First-principles data

Gd,Sc-codoped m-Hf0.5Zr0.5O2 (P21/c), 3.12% Gd and 3.12% Sc per cation site, compensating V_O on 1.56% of O sites, fully relaxed, single Hf15Zr15GdScO63 SQS
functional: LDA
one third of the trace of the static dielectric tensor at fixed strain: 18.2
smallest principal static relative permittivity, strain-clamped: 15.1
intermediate principal static dielectric constant (strain-clamped): 18.9
largest principal static ε_r at constant strain: 20.6

La,Ge-codoped m-ZrO2 (P21/c), 6.25% La and 3.12% Ge per cation site, compensating V_O on 1.56% of O sites, fully relaxed, single Zr29La2GeO63 SQS
functional: HSE06
one third of the trace of the static dielectric tensor at fixed strain: 20.8
smallest principal static relative permittivity, strain-clamped: 17.6
intermediate principal static dielectric constant (strain-clamped): 21.1
largest principal static ε_r at constant strain: 23.7

P21/c-Hf0.5Zr0.5O2, coherent with the (111) plane of the polar phase at -2% biaxial strain, in its own most stable orientation, one SQS supercell (Hf16Zr16O64)
functional: PBEsol
remark: not checked against measurements; the monoclinic phase is strongly distorted
one third of the trace of the static dielectric tensor at fixed strain: 21.7
ε_zz(0) at fixed strain, z along the film normal, long axis ≈55° and twofold axis ≈55° from z, z within its acute angle: 20.9
direction-averaged optical permittivity: 5.12
smallest principal static relative permittivity, strain-clamped: 16.3
intermediate principal static dielectric constant (strain-clamped): 21.3
largest principal static ε_r at constant strain: 27.4

anatase cell of 8 TiO2 units with 1 Lu and 1 Ta occupying Ti positions, lowest-energy config. found, stress = 0, SG P2, ideal anatase axes, a ≤ b, single domain, const. strain, T = 0 K
functional: PBEsol
remark: the same calculation in r2SCAN+rVV10 missed its lab check; functionals disagree over twofold along one direction; functionals disagree on whether it's polar; the cell is polar, so this may be a frozen ferroelectric's response
isotropic average of the static dielectric tensor: 53.3
ε_s along a: 67.4
static ε_r along b: 67.4
c-axis static dielectric constant: 25.2